Computed values

Formula & Symmetry & Case & Method & Remark & Result \\
\hline
reaction Mo(acac)3(g) + 3/4 NH3(g) → Mo(s) + 3 CH3CHO(g) + 21/8 C2H4(g) + 3/4 HCN(g) + 3 CO(g) & - & acac: acetylacetonate & optB88-vdW//rev-vdW-DF2 & this method missed its lab check, putting depositions too far uphill & electronic reaction energy 8.91 eV; reaction free energy with each gas at 1 bar (200 °C) 2.15 eV; reaction free energy with each gas at 1 bar (300 °C) 0.89 eV; reaction free energy with each gas at 1 bar (400 °C) -0.35 eV \\
a-In–Ga–Zn–O with cation ratio In:Ga:Zn = 2:1:2 & - & O atom (neighbours Ga at 1.95 Å (which has 5 O), Zn at 2.08 Å (4 O), In at 2.15 Å (4 O), In at 2.46 Å (6 O); 2.68 Å from the defect) at an O vacancy (charge +1; the missing O was bonded to 1 In, 1 Ga and 1 Zn; nearest metals Ga at 1.7 Å, Zn at 2.0 Å, In at 2.1 Å, In at 3.3 Å and Zn at 3.4 Å) & HSE06 on r2SCAN geometries & not checked against measurements; a learned potential made the glass; the structure isn't a minimum in HSE06; this form is never the stable one in HSE06 & isotropic ¹⁷O hyperfine coupling -54.4 MHz; principal ¹⁷O hyperfine value (smallest in size) -38.0 MHz; principal ¹⁷O hyperfine value (middle in size) -38.6 MHz; principal ¹⁷O hyperfine value (largest in size) -86.6 MHz \\
a-In–Ga–Zn–O with cation ratio In:Ga:Zn = 3:1:1 & - & O atom (bonded to 3 In and 1 Ga; 2.60 Å from the defect) at an O vacancy holding one H (charge -1; as H on metal; the missing O was bonded to 3 In and 1 Ga; nearest metals Ga at 1.4 Å, In at 2.0 Å, In at 2.5 Å, In at 3.6 Å and Ga at 3.9 Å) & HSE06 on r2SCAN geometries & such values missed their lab check; a learned potential made the glass; metals trap two of the electrons, and in HSE06 such forms are almost never as stable as charge +1 & quadrupole coupling C_Q of ¹⁷O -2.97 MHz \\
one Nb atom on free-standing pristine monolayer InSe & - & - & r2SCAN+rVV10 & not checked against measurements; the highest hop lies on one face, not in the crossing; a lower state that displaces an atom of the sheet isn't counted & barrier to pass through the sheet from its deepest site 1.09 eV \\
orthorhombic Zr$_2$CuSi$_4$ & Cmcm & crystal structure from r2SCAN, cell edges c, a, b in order of increasing length & DFT-PBEsol & - & ballistic conductance per area (across the (111) plane) 0.334 ×10¹⁵ S/m² \\
adsorbed SiH$_3$Cl on Si-terminated Mo$_3$Si(110) & - & - & detailed balance with unit sticking on rev-vdW-DF2 & this method missed its lab check on binding energies & log10 of the desorption rate constant in s⁻¹ (200 °C) 0.6; log10 of the desorption rate constant in s⁻¹ (300 °C) 3.4; log10 of the desorption rate constant in s⁻¹ (400 °C) 5.3 \\
a-GaZnO (Ga:Zn = 1:1) & - & Ga atom (bonded to 4 O at 1.76 to 1.96 Å), quenched, defect-free, sample ID 2 & LAK on r2SCAN geometries & such values missed their lab check; a learned potential made the glass & quadrupole coupling C_Q of ⁷¹Ga 27.0 MHz \\
hydroxylated wz-ZnO(0001) with 5.6 bridging OH per nm² & - & reaction O-ZnEt* → O-ZnH* + CH2=CH2 (β-hydride elimination; following O-H* + ZnEt2 → O-ZnEt* + C2H6; the grafted Zn is bonded to one O and one OH of the surface), periodic surface cell, 1.08 nm² & r2SCAN+rVV10 & not checked against measurements; the polar slab has an unscreened field & reaction energy (to the separated products) 1.48 eV; reaction energy (to the separated products, at the best site found) 1.30 eV; reaction energy (to the adsorbed products, before desorption) 1.03 eV; desorption energy of the gaseous product 0.45 eV \\
hexagonal gallium nitride & P6$_3$mc & B4 structure, fully relaxed (pure) shear in the (11-20)[0001] system & HSE06 on r2SCAN geometries & past the first instability in r2SCAN; on a coarse k-mesh that may miss the band edges & band gap (at r2SCAN's highest stress) 1.29 eV \\
a-Si$_3$N$_4$ with an areal density of 4.3 per nm² for NH$_2$ and 4.3 per nm² for NH & - & reaction N-H* + Ru(dmpd)2 → N-Ru(dmpd)* + Hdmpd (Ru(dmpd)2 = bis(2,4-dimethylpentadienyl)ruthenium) at a full inhibitor layer of acetic acid (bound by AcOH + NH2* → C2H3O2* + NH3; 4.3 per nm²), less one molecule per cell,, 1.16 nm² slab cell, gas phase at 10 Pa & transition-state theory on optB88-vdW//r2SCAN+rVV10 & not checked against measurements; a spectator ligand has slipped on or left its metal; its edge-sharing tetrahedra may be unusually reactive; one patch of a glass that a learned potential made; the slab has a lower form; with estimated vibrations & log10 of the net rate per site in s⁻¹, ignoring competing reactions (150 °C) -24.6; log10 of the net rate per site in s⁻¹, ignoring competing reactions (250 °C) -20.3; log10 of the net rate per site in s⁻¹, ignoring competing reactions (350 °C) -17.4 \\
aqueous-phase scission of the germanium–tellurium bond in GeH$_2$(OH)-TeGeH$_3$ (a molecular model for GeTe) by HBr & - & 3 additional explicit water molecules, 1 M preassociated etchant, direct pathway without adduct formation & ωB97M-V/SMD//B3LYP-D4 & this method missed its lab check; the vibrations don't confirm a saddle & Gibbs energy of the transition state relative to the separated reactants (Ge-Br forms and Ge-Te breaks, 25 °C) 62.2 kJ/mol \\
the aqueous cleavage of the Ge-H bond of GeH(GeH3)2-H (a cluster model of germanium) by HF2⁻ & - & no further explicit waters, etchant at 1 mol/L, direct path with no adduct & ωB97M-V/SMD//B3LYP-D4 & this method missed its lab check; with so few waters the separated reactants lie too high, so the etchant seems too reactive & Gibbs energy of the reactant complex relative to the separated reactants (25 °C) 24.9 kJ/mol; Gibbs energy of the transition state relative to the separated reactants (Ge-F forms, Ge-H breaks and H transfer, 25 °C) 125.3 kJ/mol; Gibbs energy of the product complex relative to the separated reactants (25 °C) 18.3 kJ/mol \\